Q: What does DFT (r2SCAN) give for ScAlF6 [#225]?
A: The VB1–VB2 splitting is 0.00 eV.

Task: estimate the r²SCAN+rVV10 result for C6H7BrClN [#2].
Answer: VB1–VB2 splitting 0.07 eV

Q: What does r²SCAN+rVV10 give for MgPo [F-43m]?
A: The VB1–VB2 splitting is 0.00 eV.

Task: estimate the r²SCAN+rVV10 result for Tl2SeBr2Cl4 [I4/m].
Answer: VB1–VB2 splitting 0.09 eV

Q: What does r²SCAN+rVV10 give for C6H6N4 [#14]?
A: The VB1–VB2 splitting is 0.01 eV.

Q: What does DFT (r2SCAN) give for Ca3Sn2 [#96]?
A: The VB1–VB2 splitting is 0.00 eV.

Task: estimate the r²SCAN+rVV10 result for MoTe2 [P-6m2].
Answer: VB1–VB2 splitting 0.06 eV

Task: estimate the r²SCAN+rVV10 result for C6H13Cl2NO2PtS [#2].
Answer: VB1–VB2 splitting 0.00 eV